Calculated properties

According to dielectric-dependent range-separated hybrid r2SCAN, an adatom of Ti on free-standing monolayer PdS2 (pentagonal) (remark: such values missed their lab check) has a (0/+) CTL above the VBM of -0.11 eV, a (0/+) CTL below the CBM of 2.87 eV, a (+1/0) transition level referenced to vacuum of -6.64 eV, a (−/0) CTL above the VBM of 1.98 eV, a (−/0) CTL below the CBM of 0.77 eV and a (0/-1) transition level referenced to vacuum of -4.55 eV.